formula, case, theory, remark, result
bare Cu(111), "reaction Ru(PhEt)(Et-chd) → Ru(Et-chd)* + PhEt* (Ru(PhEt)(Et-chd) = (1-ethyl-1,4-cyclohexadiene)(ethylbenzene)ruthenium) at a full inhibitor layer of aniline (bound by aniline → C6H6N* + ½ H2; 5.4 per nm²), 1.48 nm² cell, gas at 10 Pa", transition-state theory on rev-vdW-DF2//r2SCAN+rVV10, "not checked against measurements; a higher saddle may lie on the way; a surface atom is drawn up, over an unknown barrier; from a constrained structure, not a true saddle; with estimated vibrations", "E_a(from adsorbed state, 250 °C) in the Arrhenius rate law 2.78 eV; log10 of the surface reaction rate constant relative to the adsorbed state, k in s⁻¹, T = 250 °C -12.7; log10 of the reverse rate constant in s⁻¹ at 250 °C 6.4; lg(r_f / s⁻¹) per site, reverse reaction excluded, T = 250 °C -22.7"
clean W(110), "reaction [C6H5N]H* + Mo(NtBu)2(NMe2)2 → [C6H5N]Mo(NtBu)2(NMe2)* + HNMe2 (Mo(NtBu)2(NMe2)2 = bis(tert-butylimido)bis(dimethylamido)molybdenum) at a full inhibitor layer of aniline (bound by aniline → C6H6N* + ½ H2; 2.7 per nm²), less one molecule per cell,, 1.48 nm² cell, gas at 10 Pa", transition-state theory on r2SCAN+rVV10, not checked against measurements; with estimated vibrations, "E_a(from adsorbed state, 250 °C) in the Arrhenius rate law 0.63 eV; log10 of the frequency factor for reaction of the adsorbed molecule in s⁻¹ at 250 °C 9.3; log10 of the surface reaction rate constant relative to the adsorbed state, k in s⁻¹, T = 250 °C 3.2; log10 of the reverse rate constant in s⁻¹ at 250 °C 7.1; log10 of the reaction probability at 250 °C -5.6"
bare TiN(100), "reaction NiCp2 → Ni(C5H5)* + C5H5* (NiCp2 = bis(cyclopentadienyl)nickel), 1.16 nm² cell, gas at 10 Pa", transition-state theory on r2SCAN+rVV10, "this method missed its lab check on sticking probabilities; from a constrained structure, not a true saddle; the adsorbed molecule has a nearly broken bond; with estimated vibrations", "E_a(from adsorbed state, 250 °C) in the Arrhenius rate law 0.50 eV; log10 of the frequency factor for reaction of the adsorbed molecule in s⁻¹ at 250 °C 13.1; log10 of the surface reaction rate constant relative to the adsorbed state, k in s⁻¹, T = 250 °C 8.3"
amorphous SiO2 surface bearing 4.1 OH groups per nm², "reaction O-H* + RuCpEt(CO)2 → O-RuEt(CO)2* + CpH (RuCpEt(CO)2 = dicarbonyl(cyclopentadienyl)(ethyl)ruthenium) at a full inhibitor layer of bis(dimethylamino)dimethylsilane (bound by SiMe2(NMe2)2 + H* → SiC4H12N* + C2H7N; 2.1 per nm²), 1.45 nm² cell, gas at 10 Pa", transition-state theory on rev-vdW-DF2//r2SCAN+rVV10, not checked against measurements; an unconfirmed saddle; one patch of a glass that a learned potential made; the slab has a lower form; with estimated vibrations, "E_a(from adsorbed state, 250 °C) in the Arrhenius rate law 2.34 eV; log10 of the surface reaction rate constant relative to the adsorbed state, k in s⁻¹, T = 250 °C -10.6; log10 of the reverse rate constant in s⁻¹ at 250 °C 12.1; log10 of the reaction probability at 250 °C -22.7"
"wurtzite CoO(0001) with 5.7 bridging OH per nm² (a model of cobalt's native oxide), carrying the product of O-H* + Mo(NMe2)4 → O-Mo(NMe2)3* + HNMe2", "reaction Mo(NMe2)3* + H2 → MoH(NMe2)2* + HNMe2, 1.40 nm² cell, gas at 10 Pa", transition-state theory on HSE06-D3(BJ)//r2SCAN+rVV10, not checked against measurements; a higher saddle may lie on the way; the precursor's own reaction is doubtful; the reference surface relaxed to a lower form, "E_a(from adsorbed state, 250 °C) in the Arrhenius rate law 0.70 eV; log10 of the surface reaction rate constant relative to the adsorbed state, k in s⁻¹, T = 250 °C 4.5; log10 of the reaction probability at 250 °C -8.5"
amorphous HfO2 surface bearing 6.7 OH groups per nm², "reaction O-H* + Hf(NO3)4 → O-Hf(NO3)3* + HNO3 at a full inhibitor layer of (dimethylamino)trimethylsilane (bound by SiMe3(NMe2) + H* → SiC3H9* + C2H7N; 2.5 per nm²), less one molecule per cell,, 1.19 nm² cell, gas at 10 Pa", transition-state theory on r2SCAN+rVV10, "not checked against measurements; from a constrained structure, not a true saddle; one patch of a glass that a learned potential made; the true top may be higher; with estimated vibrations", "E_a(from adsorbed state, 250 °C) in the Arrhenius rate law 1.40 eV; log10 of the frequency factor for reaction of the adsorbed molecule in s⁻¹ at 250 °C 13.9; log10 of the surface reaction rate constant relative to the adsorbed state, k in s⁻¹, T = 250 °C 0.4; log10 of the reaction probability at 250 °C -0.2"
clean Mo(110), "reaction MoF6 → MoF4* + F* + F* at a full inhibitor layer of butanethiol (bound by BuSH → C4H9S* + ½ H2; 5.9 per nm²), 1.54 nm² cell, gas at 10 Pa", transition-state theory on optB88-vdW//r2SCAN+rVV10, "not checked against measurements; each molecule is taken to wait as the bound ion; from a constrained structure, not a true saddle; the adsorbed precursor is ionized, so this holds only at about one per cell; the inhibitors move aside, over an unknown barrier; the top may be a constrained point on the way into the layer; with estimated vibrations", "E_a(from adsorbed state, 400 °C) in the Arrhenius rate law 1.73 eV; log10 of the surface reaction rate constant relative to the adsorbed state, k in s⁻¹, T = 400 °C -0.8; lg(r_f / s⁻¹) per site, reverse reaction excluded, T = 400 °C -2.4"
amorphous Si3N4 with 4.3 NH2 and 4.3 NH per nm², "reaction [C8H18O3P]* + Mo(CO)6 → [C8H18O3P]Mo(CO)5* + CO at a full inhibitor layer of octylphosphonic acid (bound by OctPO3H2 + NH2* → PC8H18O3* + NH3; 4.3 per nm²), less one molecule per cell,, 1.16 nm² cell, gas at 10 Pa", transition-state theory on r2SCAN+rVV10, not checked against measurements; its edge-sharing tetrahedra may be unusually reactive; one patch of a glass that a learned potential made; the reference layer relaxed to a lower form; the slab has a lower form; with estimated vibrations, "E_a(from adsorbed state, 250 °C) in the Arrhenius rate law 1.88 eV; log10 of the frequency factor for reaction of the adsorbed molecule in s⁻¹ at 250 °C 12.2; log10 of the surface reaction rate constant relative to the adsorbed state, k in s⁻¹, T = 250 °C -5.8; log10 of the reverse rate constant in s⁻¹ at 250 °C 5.2; log10 of the reaction probability at 250 °C -18.6"